DFT results

* TmPdBi (F-43m): HSE (remark: 4f levels left out) calculated band gap 0.00 eV
* Rb5SbS4Br2 (Amm2): HSE calculated band gap 3.49 eV
* PaVP$_2$O$_8$ (P$\bar{3}$m1, No. 164): HSE calculated band gap 2.06 eV
* IrLa$_6$Cl$_{11}$ (C2/m, No. 12): r2SCAN+rVV10 calculated band gap 0.82 eV
* Sn$_5$Ni$_5$Ta$_4$ (I$\bar{4}$, No. 82): HSE calculated band gap 0.61 eV
* Ru$_4$Am$_3$BiO$_{14}$ (R$\bar{3}$m, No. 166): HSE calculated band gap 0.80 eV
* DyNiBi (F-43m): r²SCAN (remark: 4f levels left out) calculated band gap 0.32 eV
* RbPuSiS4 (P-1): HSE calculated band gap 2.89 eV
* Ta$_2$Sr$_3$O$_8$ (R$\bar{3}$m, No. 166): HSE calculated band gap 5.74 eV
* Be$_2$Sr$_3$O$_5$ (P2$_1$/c, No. 14): HSE calculated band gap 5.45 eV
* GaPtRhFe (I$\bar{4}$m2, No. 119): HSE calculated band gap 0.00 eV
* CuS$_2$O$_7$ (P$\bar{1}$, No. 2): HSE calculated band gap 4.26 eV
* InCdTmCl$_6$ (P$\bar{3}$1c, No. 163): HSE (remark: 4f levels left out) calculated band gap 3.82 eV
* Sr2PtZn3Sn4 (P-4m2): r²SCAN calculated band gap 0.00 eV
* AgTeO4 (Pca21): HSE calculated band gap 1.66 eV
* FrRbH2Cl4 (I422): HSE calculated band gap 6.56 eV